An O atom (bonded to 2 In, 1 Ga and 1 Zn; 3.47 Å from the defect) at an O vacancy (charge 0; the missing O was bonded to 2 In and 1 Zn; nearest metals Zn at 1.7 Å, In at 1.8 Å, In at 2.2 Å, Zn at 2.7 Å and Zn at 3.1 Å) in amorphous form of InGaZnO4 was studied in DFT (r2SCAN) (remark: not checked against measurements; a learned potential made the glass; with the core hole its sign may differ), where its ΔEB(O 1s, initial state) with respect to the pristine-film O average equals 0.43 eV and its ΔEB(O 1s, initial state) with respect to the same site in the defect-free cell equals 0.06 eV.